Simulation summary

ZrO$_{2}$:S in the polar Pca21 orthorhombic phase, 1.56% anion-site substitution, supercell of Zr$_{32}$O$_{63}$S, σ$_{ij}$ = 0 for all components
functional: r2SCAN
remark: not checked against measurements
Hill bulk modulus: 199 GPa
Hill shear modulus: 103 GPa

amorphous In-Zn oxide (In:Zn = 1:5), Zn atom (bonded to 4 O; 2.23 Å from the defect) at interstitial H (charge +1; as a hydroxyl; nearest metals Zn at 2.2 Å, Zn at 2.4 Å, Zn at 2.6 Å, Zn at 2.7 Å and In at 2.8 Å)
functional: r2SCAN
remark: not checked against measurements; a learned potential made the glass; without the cell's charged background, about 0.2 eV higher per unit of positive charge; with the core hole its sign may differ
initial-state Zn 1s binding-energy shift (relative to its element's mean in the defect-free film): -0.19 eV
initial-state Zn 1s binding-energy shift (relative to the same atom without the defect): 0.11 eV

SiH$_{2}$Cl$_{2}$* → SiHCl$_{2}$* + H* on the Si-terminated CoSi$_{2}$(111) surface with 3.6 CO/nm² preadsorbed, cell cross-section 1.12 nm^2
functional: r2SCAN+rVV10//rev-vdW-DF2
remark: the same calculation in rev-vdW-DF2 missed its lab check on clean surfaces' barriers; the clean surface's value is doubtful; it binds differently on the clean surface
energy of the transition state less that on the clean surface, both relative to the gas: 0.38 eV

bare Mo(110), band of the Si-Cl stretch of Cl bonded to Si (mixed with the symmetric Mo-Si stretch of Si bonded to Cl and three Mo; one mode per cell) at the reacting site before the step SiH2Cl* → SiH2* + Cl* (earlier: SiH2Cl2 dissociates at its bond to Cl), 1.1 nm² cell
functional: PBEsol
mean length of the stretching bonds: 2.062 Å

a-Ga$_{2}$O$_{3}$, O atom (bonded to 3 Ga; 2.99 Å from the defect) at interstitial H (charge -1; as a hydroxyl; nearest metals Ga at 2.4 Å, Ga at 2.6 Å, Ga at 2.6 Å, Ga at 2.7 Å and Ga at 2.8 Å)
functional: r2SCAN
remark: such values missed their lab check; a learned potential made the glass; metals trap two of the electrons; includes a lasting rearrangement of the glass
quadrupole coupling C_Q of ¹⁷O: 5.72 MHz
field-gradient asymmetry η: 0.42

reaction Ru(C6H6)(chd)* + O* → Ru(C6H6)* + cyclo[CH(O)CH2CH2CHCHCH]* on Ru(10-11), chd: 1,3-cyclohexadiene
functional: harmonic transition-state theory on rev-vdW-DF2
remark: this method missed its lab check on barriers; an adsorbate's ring lies on the surface, and has nearly left its metal; the path may rise further; only an estimate, as no saddle converged
log10 of the backward rate constant in s⁻¹ (300 °C, per site at unit coverages): -16.8

Co in No. 225, F adatom on the (111) surface, step-bound F* with 2 Co of the edge row in its first shell, 1 F* per 7.3 Å of close-packed B step (triangular microfacet), unreconstructed vicinal (332), 11.3 Å terraces
functional: PBEsol
height above the unrelaxed step edge: 1.26 Å
offset from the unrelaxed step edge towards the lower terrace: 0.62 Å
shortest F-Co distance: 1.91 Å

aqueous cleavage of the Si-O bond of Si-OH at a corner of the cube Si8O12, whose other corners bear H (a cluster model of SiO2) by OH⁻, extra explicit waters: 3, etchant: 1 M, mechanism: associative
functional: PBE0-D3(BJ)/SMD//B3LYP-D4
remark: this method missed its lab check
Gibbs energy of the reactant complex relative to the separated reactants (25 °C): -16.8 kJ/mol
Gibbs energy of the first transition state relative to the separated reactants (Si-O forms and H transfer, 25 °C): 52.1 kJ/mol
Gibbs energy of the intermediate relative to the separated reactants (adduct, 25 °C): 14.0 kJ/mol
Gibbs energy of the second transition state relative to the separated reactants (Si-O breaks and H transfer, 25 °C): 52.1 kJ/mol
Gibbs energy of the product complex relative to the separated reactants (25 °C): -16.3 kJ/mol

baddeleyite-type HfO$_{2}$, Si$_{\mathrm{Hf}}$–W$_{\mathrm{Hf}}$, M$_{tot}$ = 1 μ_B at q = +1, M$_{tot}$ = 2 μ_B at q = 0, metastable state at q = +1
functional: HISS
mass-weighted displacement ΔQ between the charge states (+1/0): 1.63 amu^½ Å
largest displacement of an atom between the charge states (+1/0): 0.11 Å

Pt in Fm-3m, (221) surface, unreconstructed, vicinal to (111)
functional: r2SCAN+rVV10 on rescaled PBEsol geometries
remark: not checked against measurements
work function: 5.5 eV
experiment: Pt (fcc, Fm-3m): work function 5.5 eV (polycrystal)

amorphous indium gallium oxide with an atomic In:Ga ratio of 1:5, Ga atom (bonded to 3 O and 1 H; to 4 O without the defect; 1.68 Å from the defect) at an O vacancy holding two H (charge 0; as two H on metals; the missing O was bonded to 3 Ga; nearest metals Ga at 1.9 Å, Ga at 2.0 Å, Ga at 2.1 Å, Ga at 3.7 Å and Ga at 3.9 Å)
functional: HSE06 on r2SCAN geometries
remark: such values missed their lab check; a learned potential made the glass
quadrupole coupling C_Q of ⁷¹Ga: -24.8 MHz

hydroxylated bixbyite In$_{2}$O$_{3}$(111) with 3.4×10¹⁴ cm⁻² bridging OH groups, reaction O-SnMe3* + H2O → O-SnMe2(OH)* + CH4 (co-reactant's ligand exchange; following O-H* + SnMe4 → O-SnMe3* + CH4; the grafted Sn is bonded to one O of the surface), periodic surface cell, 1.78 nm²
functional: HSE06-D3(BJ)//r2SCAN+rVV10
remark: not checked against measurements
adsorption energy before reaction (negative if bound): -1.00 eV
reaction energy (from the separated reactants to the separated products): -0.60 eV
reaction energy (from the separated reactants to the separated products, at the best site found): -0.98 eV
reaction energy (from the separated reactants to the adsorbed products, before desorption): -0.91 eV
desorption energy of the gaseous product: 0.31 eV